Calculated properties

According to DFT (r2SCAN), RuNi8 (I4/mmm) has a formation energy of 0.0 eV atom⁻¹.
According to DFT-PBEsol, Si substituting for Ge in PuGe3 (Pm-3m) (4.17% Si) (remark: not the ground state) has an a-axis length of 4.174 Å, an average distance from the dopant site to its 12 nearest neighbors of 2.930 Å and a lattice volume change on a per-atom basis of -0.677 %.
At the DFT-PBEsol level, Ba4SiGeO8 (Pm) (remark: doubtful) shows a reciprocal of the direction-averaged inverse hole effective mass of 5.628 m_e.
According to PET-OMat-S (machine-learned potential), ScHf2N3 (P-3m1) has an elastic stiffness constant C44 of 167.7 GPa, a Poisson's ratio (Hill) of 0.227, a longitudinal wave velocity of the polycrystalline aggregate of 6.442 km s⁻¹, a polycrystalline shear wave velocity of 3.828 km s⁻¹ and a Debye temperature from elastic constants of 557.3 K.
According to r2SCAN+rVV10+SOC, I substituting for Te (site 1 of 3) in TiSn3S4Te4 (Cm) (1 in 8) has a theoretical energy of the lowest unoccupied state relative to the highest occupied state of 0.000 eV.
At the PET-OMat-S (machine-learned potential) level, CdSnZn2Te4 (I-4) (remark: doubtful: the cell is unstable against strain in DFT) shows an elastic stiffness constant C44 of 8.79 GPa, a Poisson's ratio (Hill) of 0.405, a longitudinal wave velocity of the polycrystalline aggregate of 2.904 km s⁻¹, a polycrystalline shear wave velocity of 1.162 km s⁻¹ and a Debye temperature from elastic constants of 119.7 K.
At the DFT (r2SCAN) level, Nb3Ru (Immm) shows a DOS within ~0.2 eV of EF of 0.584 states/eV per atom and an avg. Fermi velocity vF of 5.568 10⁵ m/s.
At the optPBE-vdW level, In3Ga2Sb5 (I-4m2) (remark: doubtful: it includes the strain energy of another functional's geometry) shows a formation energy of -0.1 eV atom⁻¹.
According to DFT-PBEsol, the (001) surface of Ni8Sn2Sb (Immm) (16.4 Å film) has a surface energy γ of 2.1 J m-2.
At the TM level, Cu2MoBr6 (R-3) shows a net magnetization of 0.2 Bohr magnetons per atom.
According to DFT (r2SCAN), a lanthanum atom occupying a scandium lattice site in Sc4TiN4 (I4/m) (1/16 substitution) has a DOS within ~0.4 eV of EF of 0.426 states/eV per atom.
According to DFT-PBEsol, cadmium oxide (Pm-3n) has an energy at which optical absorption first reaches 10 per micrometre of 1.835 eV, a reflectivity at 589 nm of 14.66 %, an index of refraction n for 589 nm light of 2.051, an optical constant k at λ = 589 nm of 0.552, an index of refraction n for 193 nm light of 1.796 and an optical constant k at λ = 193 nm of 0.566. Experimentally, CdO (Fm-3m) has a refractive index of 2.49 (at 670.8 nm, 298 K).
According to PBEsol+DMFT, CoNi5 (Cmmm) has a theoretical band gap of 0.0 eV.
At the hybrid DFT (HSE06) level, AuCu5(100) surface (Cmmm) (11.0 Å thick layer) shows a workfunction of 4.5 eV.
At the HLE16 level, MgHg2Zn2Se5 (I-4m2) shows a theoretical largest gap near EF of 1.478 eV and a theoretical energy of the lowest unoccupied state relative to the highest occupied state of 1.478 eV.
According to hybrid DFT (HSE06), MoRu4Al3 (I4/mmm) (remark: doubtful: it includes the strain energy of another functional's geometry) has a formation energy of -0.8 eV atom⁻¹.